Simulation summary

PBEsol with a finer k-mesh on r²SCAN+rVV10 geometries predicts that the Al(111)/w-Al₀.₆₇Sc₀.₃₃N(0001)/Al(111) capacitor in short circuit (MFM stack with abrupt interfaces, single-domain FE of 6 cation layers, lower-fraction cation in ordered zigzag chains, FCC aluminum strained to the FE lattice) (remark: the same calculation in HSE06 missed its lab check; the film is so thin that its interfaces distort its middle; an electrode reconstructed) has a Schottky barrier for electrons ΦBn (P away from the contact) of 0.66 eV, a Φn (P pointing toward the interface) of 0.84 eV, a p-type SBH (polarization away from the interface) of 2.12 eV and a depth of the valence-band maximum below the electrode Fermi level (P toward the interface) of 1.94 eV.

PBEsol on r²SCAN+rVV10 geometries gives a shorted capacitor of tetragonal (P4mm) KNbO3 (001) between TiN(001) electrodes (17 cation planes thick, ending in NbO2, rock-salt TiN strained to fit the film, abrupt single-domain model) (remark: the same calculation in HSE06 missed its lab check; the electrode is strained by up to 6.0%; sensitive to the k-mesh; carriers spilled into the film in r2SCAN+rVV10, so barriers and fields reflect a pinned band edge, not the interface) a Schottky barrier for electrons ΦBn (P away from the contact) of -0.38 eV, a Φn (P pointing toward the interface) of -0.40 eV, a p-type SBH (polarization away from the interface) of 1.93 eV and a depth of the valence-band maximum below the electrode Fermi level (P toward the interface) of 1.95 eV.

LDA on r²SCAN+rVV10 geometries gives a polar Pca2_1 Hf₀.₅Zr₀.₅O₂(001) slab between the (110) faces of two molybdenum electrodes shorted together (6 cation monolayers, no alloy disorder, single-domain state, abrupt contacts to bcc Mo strained onto the film, P defined relative to centrosymmetric cubic fluorite) (remark: the same calculation in HSE06 missed its lab check; the film is so thin that its interfaces distort its middle) a Schottky barrier for electrons ΦBn (P away from the contact) of 1.26 eV, a Φn (P pointing toward the interface) of 1.11 eV, a p-type SBH (polarization away from the interface) of 2.75 eV and a depth of the valence-band maximum below the electrode Fermi level (P toward the interface) of 2.89 eV.

spin-polarized r²SCAN+rVV10 on geometries relaxed without spin predicts that a shorted capacitor of tetragonal (P4mm) KNbO3 (001) between LaO-ended LaNiO3(001) electrodes (17 cation planes thick, ending in NbO2, cubic perovskite LaNiO3 strained to fit the film, abrupt single-domain model) (remark: the same calculation in HSE06 missed its lab check; sensitive to the k-mesh; carriers spilled into the film in r2SCAN+rVV10, so barriers and fields reflect a pinned band edge, not the interface; rough, as the potential in the film isn't linear) has a Schottky barrier for electrons ΦBn (P away from the contact) of -0.34 eV, a Φn (P pointing toward the interface) of -0.36 eV, a p-type SBH (polarization away from the interface) of 2.31 eV and a depth of the valence-band maximum below the electrode Fermi level (P toward the interface) of 2.32 eV.

RPBE on r²SCAN+rVV10 geometries predicts that a shorted capacitor of polar (Pca21) Hf0.5Zr0.5O2 (001) between Si-ended CoSi2(001) electrodes (8 cation planes thick, ordered alloy, fluorite-type CoSi2 strained to fit the film, abrupt single-domain model, polarization counted from cubic fluorite, with 1 O removed for each outermost cation at its top interface, polarized toward the top interface) (remark: the same calculation in HSE06 missed its lab check; the electrode is strained by up to 5.1%) has a Schottky barrier for electrons ΦBn (P away from the contact) of 1.17 eV, a Φn (P pointing toward the interface) of 0.38 eV, a p-type SBH (polarization away from the interface) of 2.94 eV and a depth of the valence-band maximum below the electrode Fermi level (P toward the interface) of 3.73 eV.

spin-polarized r²SCAN+rVV10 on geometries relaxed without spin predicts that a shorted capacitor of tetragonal (P4mm) BaTiO3 (001) between RuO2-ended SrRuO3(001) electrodes (25 cation planes thick, ending in BaO, cubic perovskite SrRuO3 strained to fit the film, abrupt single-domain model) (remark: the same calculation in HSE06 missed its lab check; sensitive to spin; a band edge is near the Fermi level in r2SCAN+rVV10, so carriers may spill into the film) has a Schottky barrier for electrons ΦBn (P away from the contact) of 1.01 eV, a Φn (P pointing toward the interface) of 0.16 eV, a p-type SBH (polarization away from the interface) of 1.20 eV and a depth of the valence-band maximum below the electrode Fermi level (P toward the interface) of 2.05 eV.

RPBE on r²SCAN+rVV10 geometries gives a short-circuited NiAl/PbTiO₃/NiAl (001) heterostructure with Ni-terminated NiAl and with PbTiO₃ in the tetragonal P4mm phase (tFE = 17 cation layers, TiO₂-terminated, NiAl (CsCl type) strained to the FE lattice, sharp interfaces, single domain) (remark: the same calculation in HSE06 missed its lab check; carriers spilled into the film in r2SCAN+rVV10, so barriers and fields reflect a pinned band edge, not the interface) a Schottky barrier for electrons ΦBn (P away from the contact) of 0.58 eV, a Φn (P pointing toward the interface) of -0.42 eV, a p-type SBH (polarization away from the interface) of 1.14 eV and a depth of the valence-band maximum below the electrode Fermi level (P toward the interface) of 2.14 eV.

PBEsol on r²SCAN+rVV10 geometries gives a shorted capacitor of tetragonal (P4mm) PbTiO3 (001) between RuO2-ended SrRuO3(001) electrodes (17 cation planes thick, ending in PbO, cubic perovskite SrRuO3 strained to fit the film, abrupt single-domain model, with Ba in place of all the outermost cations at its top interface, polarized toward the top interface) (remark: the same calculation in HSE06 missed its lab check; carriers spilled into the film in r2SCAN+rVV10, so barriers and fields reflect a pinned band edge, not the interface) a Schottky barrier for electrons ΦBn (P away from the contact) of 0.86 eV, a Φn (P pointing toward the interface) of -0.29 eV, a p-type SBH (polarization away from the interface) of 0.73 eV and a depth of the valence-band maximum below the electrode Fermi level (P toward the interface) of 1.88 eV.

r²SCAN+rVV10 predicts that a tetragonal BaTiO₃(001) thin film (space group P4mm) with palladium (001) top and bottom electrodes shorted together (16 cation layers, TiO₂-terminated bottom and BaO-terminated top, fcc Pd strained to match the film, abrupt interfaces, single domain, polarization up after spontaneous reversal from down) (remark: the same calculation in HSE06 missed its lab check) has a Schottky barrier for electrons ΦBn (P away from the contact) of 0.58 eV, a Φn (P pointing toward the interface) of 0.71 eV, a p-type SBH (polarization away from the interface) of 1.65 eV and a depth of the valence-band maximum below the electrode Fermi level (P toward the interface) of 1.52 eV.

PBEsol on r²SCAN+rVV10 geometries gives a shorted capacitor of polar (Pca21) Hf0.5Zr0.5O2 (001) between W(110) electrodes (8 cation planes thick, ordered alloy, bcc W strained to fit the film, abrupt single-domain model, polarization counted from cubic fluorite, with 1/2 O removed and 1/2 N added for each outermost cation at its top interface, polarized away from the top interface) (remark: the same calculation in HSE06 missed its lab check) a Schottky barrier for electrons ΦBn (P away from the contact) of 1.43 eV, a Φn (P pointing toward the interface) of 1.62 eV, a p-type SBH (polarization away from the interface) of 2.63 eV and a depth of the valence-band maximum below the electrode Fermi level (P toward the interface) of 2.43 eV.

RPBE on r²SCAN+rVV10 geometries gives a TaN(001)/Pca2_1-HfO₂(001)/TaN(001) capacitor under short-circuit boundary conditions (abrupt monodomain MFM stack, ferroelectric of 8 cation layers, rs-TaN strained to its lattice, P with respect to cubic fluorite) (remark: the same calculation in HSE06 missed its lab check; the electrode is strained by up to 6.4%; an electrode reconstructed) a Schottky barrier for electrons ΦBn (P away from the contact) of 1.68 eV, a Φn (P pointing toward the interface) of 0.98 eV, a p-type SBH (polarization away from the interface) of 2.85 eV and a depth of the valence-band maximum below the electrode Fermi level (P toward the interface) of 3.55 eV.

PBEsol on r²SCAN+rVV10 geometries predicts that a tetragonal BaTiO₃(001) thin film (space group P4mm) with platinum (001) top and bottom electrodes shorted together (21 cation planes thick, ending in BaO, fcc Pt strained to fit the film, abrupt single-domain model) (remark: the same calculation in HSE06 missed its lab check) has a Schottky barrier for electrons ΦBn (P away from the contact) of 0.48 eV, a Φn (P pointing toward the interface) of 0.88 eV, a p-type SBH (polarization away from the interface) of 1.35 eV and a depth of the valence-band maximum below the electrode Fermi level (P toward the interface) of 0.95 eV.

spin-polarized r²SCAN+rVV10 on geometries relaxed without spin predicts that a wurtzite AlN(0001) capacitor with Mo-terminated MoN(0001) electrodes under short-circuit boundary conditions (8 cation layers thick, NiAs-type MoN strained to match the film, abrupt interfaces, single domain) (remark: the same calculation in HSE06 missed its lab check) has a Schottky barrier for electrons ΦBn (P away from the contact) of 2.46 eV, a Φn (P pointing toward the interface) of 3.11 eV, a p-type SBH (polarization away from the interface) of 2.48 eV and a depth of the valence-band maximum below the electrode Fermi level (P toward the interface) of 1.83 eV.

PBEsol on r²SCAN+rVV10 geometries predicts that the Pt(111)/w-Al₀.₆₇Sc₀.₃₃N(0001)/Pt(111) capacitor in short circuit (8 cation planes thick, ordered alloy with zigzag chains of the rarer cation, fcc Pt strained to fit the film, abrupt single-domain model, with 1/3 N removed and 1/3 O added for each outermost cation at its top interface, polarized away from the top interface) (remark: the same calculation in HSE06 missed its lab check) has a Schottky barrier for electrons ΦBn (P away from the contact) of 1.70 eV, a Φn (P pointing toward the interface) of 1.87 eV, a p-type SBH (polarization away from the interface) of 1.16 eV and a depth of the valence-band maximum below the electrode Fermi level (P toward the interface) of 0.99 eV.

spin-polarized r²SCAN+rVV10 on geometries relaxed without spin predicts that a shorted metal-ferroelectric-metal structure of Pca2_1 ZrO₂(111) with W-terminated WN(0001) as top and bottom electrodes (6 cation monolayers, single-domain state, abrupt contacts to NiAs-type WN strained onto the film, P defined relative to centrosymmetric cubic fluorite) (remark: the same calculation in HSE06 missed its lab check) has a Schottky barrier for electrons ΦBn (P away from the contact) of 1.20 eV, a Φn (P pointing toward the interface) of 1.78 eV, a p-type SBH (polarization away from the interface) of 3.17 eV and a depth of the valence-band maximum below the electrode Fermi level (P toward the interface) of 2.60 eV.

LDA on r²SCAN+rVV10 geometries gives the Ir(111)/w-ZnO(0001)/Ir(111) capacitor in short circuit (8-cation-plane slab, fcc Ir epitaxially strained to the slab, atomically abrupt contacts, no domain walls) (remark: the same calculation in HSE06 missed its lab check; carriers spilled into the film in r2SCAN+rVV10, so barriers and fields reflect a pinned band edge, not the interface) a Schottky barrier for electrons ΦBn (P away from the contact) of -0.66 eV, a Φn (P pointing toward the interface) of 0.15 eV, a p-type SBH (polarization away from the interface) of 1.41 eV and a depth of the valence-band maximum below the electrode Fermi level (P toward the interface) of 0.60 eV.

TASK on r²SCAN+rVV10 geometries gives a shorted capacitor of tetragonal (P4mm) PbTiO3 (001) between Pt(001) electrodes (9 cation planes thick, ending in TiO2, fcc Pt strained to fit the film, abrupt single-domain model) (remark: the same calculation in HSE06 missed its lab check; the film is so thin that its interfaces distort its middle; a band edge is near the Fermi level in r2SCAN+rVV10, so carriers may spill into the film) a Schottky barrier for electrons ΦBn (P away from the contact) of 0.94 eV, a Φn (P pointing toward the interface) of 0.24 eV, a p-type SBH (polarization away from the interface) of 1.56 eV and a depth of the valence-band maximum below the electrode Fermi level (P toward the interface) of 2.27 eV.

TASK on r²SCAN+rVV10 geometries gives a short-circuited capacitor of tetragonal P4mm BaTiO₃(001) with TiN(001) electrodes (16 cation planes thick, ending in TiO2 below and BaO above, rock-salt TiN strained to fit the film, abrupt single-domain model, polarized toward the top interface) (remark: the same calculation in HSE06 missed its lab check; the electrode is strained by up to 6.1%; carriers spilled into the film in r2SCAN+rVV10, so barriers and fields reflect a pinned band edge, not the interface) a Schottky barrier for electrons ΦBn (P away from the contact) of 0.01 eV, a Φn (P pointing toward the interface) of -0.19 eV, a p-type SBH (polarization away from the interface) of 2.61 eV and a depth of the valence-band maximum below the electrode Fermi level (P toward the interface) of 2.81 eV.

TASK on r²SCAN+rVV10 geometries gives the Mo(110)/w-Al₀.₆₇Sc₀.₃₃N(0001)/Mo(110) capacitor in short circuit (8 cation planes thick, ordered alloy with zigzag chains of the rarer cation, bcc Mo strained to fit the film, abrupt single-domain model, with 2/3 N added for each outermost cation at its top interface, polarized away from the top interface) (remark: the same calculation in HSE06 missed its lab check; an electrode reconstructed) a Schottky barrier for electrons ΦBn (P away from the contact) of 2.22 eV, a Φn (P pointing toward the interface) of 1.73 eV, a p-type SBH (polarization away from the interface) of 1.64 eV and a depth of the valence-band maximum below the electrode Fermi level (P toward the interface) of 2.13 eV.

spin-polarized r²SCAN+rVV10 on geometries relaxed without spin gives a shorted metal-ferroelectric-metal structure of Pca2_1 Hf₀.₅Zr₀.₅O₂(001) with Ti-terminated TiN(111) as top and bottom electrodes (8 cation planes thick, ordered alloy, rock-salt TiN strained to fit the film, abrupt single-domain model, polarization counted from cubic fluorite, with 1 O removed for each outermost cation at its top interface, polarized toward the top interface) (remark: the same calculation in HSE06 missed its lab check; a band edge is near the Fermi level in r2SCAN+rVV10, so carriers may spill into the film) a Schottky barrier for electrons ΦBn (P away from the contact) of 0.77 eV, a Φn (P pointing toward the interface) of 0.16 eV, a p-type SBH (polarization away from the interface) of 3.81 eV and a depth of the valence-band maximum below the electrode Fermi level (P toward the interface) of 4.42 eV.

HSE06 band edges on the r²SCAN+rVV10 line-up gives a shorted metal-ferroelectric-metal structure of Pca2_1 Hf₀.₅Zr₀.₅O₂(001) with N-terminated MoN(0001) as top and bottom electrodes (idealized single-domain stack with sharp interfaces, ordered alloy film of 8 cation planes, its in-plane lattice imposed on MoN (NiAs prototype), polarization taken as the change from cubic fluorite) (remark: this method missed its lab check; the electrode is strained by up to 8.1%; an electrode reconstructed) a Schottky barrier for electrons ΦBn (P away from the contact) of 3.05 eV, a Φn (P pointing toward the interface) of 3.40 eV, a p-type SBH (polarization away from the interface) of 2.74 eV and a depth of the valence-band maximum below the electrode Fermi level (P toward the interface) of 2.39 eV.

LDA on r²SCAN+rVV10 geometries predicts that a polar Pca2_1 Hf₀.₅Zr₀.₅O₂(111) slab between the (0001) faces of two ruthenium electrodes shorted together (film thickness 6 cation planes, ordered cation arrangement, misfit strain taken up by hcp Ru, sharp interfaces, no domain walls, P measured from cubic fluorite, O-rich upper interface (+1/2 per outermost cation), P toward the lower interface) (remark: the same calculation in HSE06 missed its lab check) has a Schottky barrier for electrons ΦBn (P away from the contact) of 1.94 eV, a Φn (P pointing toward the interface) of 1.72 eV, a p-type SBH (polarization away from the interface) of 2.01 eV and a depth of the valence-band maximum below the electrode Fermi level (P toward the interface) of 2.24 eV.

PBEsol in Quantum ESPRESSO on r²SCAN+rVV10 geometries gives a Pca2_1 HfO₂(001) ferroelectric capacitor with Ni-terminated NiSi₂(001) electrodes under short-circuit boundary conditions (8 cation layers thick, fluorite-type NiSi₂ strained to match the film, abrupt interfaces, single domain, polarization relative to cubic fluorite) (remark: the same calculation in HSE06 missed its lab check; the electrode is strained by up to 6.7%) a Schottky barrier for electrons ΦBn (P away from the contact) of 2.53 eV, a Φn (P pointing toward the interface) of 2.68 eV, a p-type SBH (polarization away from the interface) of 1.90 eV and a depth of the valence-band maximum below the electrode Fermi level (P toward the interface) of 1.74 eV.

PBEsol with a finer k-mesh on r²SCAN+rVV10 geometries gives a shorted capacitor of wurtzite AlN (0001) between W(111) electrodes (8 cation planes thick, bcc W strained to fit the film, abrupt single-domain model) (remark: the same calculation in HSE06 missed its lab check) a Schottky barrier for electrons ΦBn (P away from the contact) of 2.30 eV, a Φn (P pointing toward the interface) of 2.09 eV, a p-type SBH (polarization away from the interface) of 1.92 eV and a depth of the valence-band maximum below the electrode Fermi level (P toward the interface) of 2.13 eV.